Simulation summary

According to DD-RSH-CAM, yttrium-site vanadium in rhombohedral FOY (remark: the carriers may be the host's own; a charge may not be stable; this method missed its lab check) has a lowest stable charge of -4 e.
At the r²SCAN with HSE06 band edges level, zinc-site iridium (Ir(Zn)) in sphalerite (SZn) (remark: a charge may not be stable) shows a lowest stable charge of -2 e.
According to HSE06, interstitial C in HfZrO4 in P-1 (an ordered alloy) (remark: a lower state may be missing; this method missed its lab check) has a lowest stable charge of -2 e.
At the r²SCAN with HSE06 band edges level, lanthanum-site rhodium (Rh(La)) in rhombohedral AlLaO₃ in R-3c, no. 167 (remark: a charge may not be stable; a further charge may be stable) shows a lowest stable charge of -3 e.
At the HSE06 level, aluminum-site cerium (Ce(Al)) in yttrium aluminum nitride (YAl₃N₄) in Cm, no. 8 (ordered compound, not a random alloy, Wyckoff site 2a, 4 × N at d_avg = 1.96 Å) (remark: a charge may not be stable; not checked against measurements) shows a lowest stable charge of -3 e.
According to DD-RSH-CAM, interstitial C in luzonite Ga3AlAs4 in P-43m (an ordered alloy) (remark: a lower state may be missing; a charge may not be stable; this method missed its lab check) has a lowest stable charge of -2 e.
According to HSE06, an interstitial carbon atom (Cᵢ) in tetragonal HfO₂ (remark: a lower state may be missing; this method missed its lab check) has a lowest stable charge of -2 e.
According to DD-RSH-CAM, silicon-site silver (Ag(Si)) in zircon (O₄SiZr) (remark: a further charge may be stable) has a lowest stable charge of -3 e.
According to HSE06, aluminum-site platinum (Pt(Al)) in zinc-blende AlP (remark: a charge may not be stable) has a lowest stable charge of -2 e.
According to r²SCAN with HSE06 band edges, aluminum-site palladium (Pd(Al)) in ordered Ga₀.₈₇₅Al₀.₁₂₅As in F-43m, no. 216 (ordered phase of the alloy) (remark: a charge may not be stable; a lower state may be missing; a further charge may be stable) has a lowest stable charge of -2 e.
At the r²SCAN with HSE06 band edges level, indium-site niobium (Nb(In)) in ordered In₀.₂₅Al₀.₇₅As in P-43m, no. 215 (ordered phase of the alloy) shows a lowest stable charge of 0.00 e.
At the DD-RSH-CAM level, Ta on Al's site in Al8SbAs7 in F-43m (an ordered alloy, on the 16e site with 4 As neighbours at a mean 2.48 Å) shows a lowest stable charge of 0.00 e.